ordered Sn0.25Si0.75(100) (#12), 13.2 Å layer with hydrogen surface passivation by AM05 => electron affinity (EA) 3.7 eV
Sn3GeO4 (P21), sheet, 1 layer by revTPSS (remark: doubtful: it includes the strain energy of another functional's geometry) => heat of formation -1.2 eV atom⁻¹
Ta2W2Mo3(110) (#12), 13.1 Å thick layer by DFT (LDA) => work function 4.7 eV
CrPtTe2(11-20) (#164), 6.2 Å thick layer by DFT (LDA) (remark: doubtful) => spin polarization P close to the Fermi level -22.55 %
KLaTi2O6(100) (#121), 10.9 Å thick layer by DFT-PBEsol => mean nearest-neighbour distance 1.991 Å, geometric slab thickness excluding atomic radii 10.26 Å, shortest interatomic distance d_min 1.769 Å
Ni20B6Sn3 (#225), neutral vacant nickel site (3-fold site), 29-site supercell, all Δμ = 0 relative to the elemental phases by DFT-r2SCAN => E_form 1.4 eV
half-Heusler HfPtGe (F-43m) by DFT-PBEsol => bulk elastic modulus 164 GPa
Ru5Cu2Al7 (#123), germanium on the aluminum site (site 2 of 4), 7.14% Ge doping by DFT-PBEsol => density of states within about 0.4 eV of the Fermi energy 0.464 states/eV per atom
SnPb4S3Te2 (#8), neutral vacant lead site (site 1 of 4), supercell of 30 atoms by PBE0@PBE => calculated energy separation between the highest filled and lowest empty states 0.926 eV
hexagonal sodium bismuthide(0001) (#194), 19.3 Å thick layer by WC => electron affinity (EA) 2.7 eV
MgCd2S3(010) (#44), 6.1 Å thick layer by HSE06@PBE => IP 6.8 eV
Hf6ZrInN8 (Fm-3m) by PET-OMAD-S (machine-learned potential) => speed of sound (shear waves, polycrystal) 3.369 km/s, Debye characteristic temperature from elastic data 493.1 K